Task: estimate the LAK on r²SCAN geometries result for an O atom (neighbours Ga at 1.84 Å (which has 4 O), Zn at 2.00 Å (4 O), In at 2.09 Å (4 O); 2.84 Å from the defect) at an O vacancy (charge +1; the missing O was bonded to 2 In and 1 Ga; nearest metals In at 1.7 Å, Ga at 1.9 Å, In at 2.3 Å, Ga at 3.7 Å and Ga at 3.7 Å) in glassy InGaZnO4 (remark: a learned potential made the glass; this form is never the stable one in HSE06).
Answer: s-projected atomic spin population (PAW sphere) 0.002 electrons and spin-up minus spin-down p occupancy of the atom's PAW sphere 0.045 electrons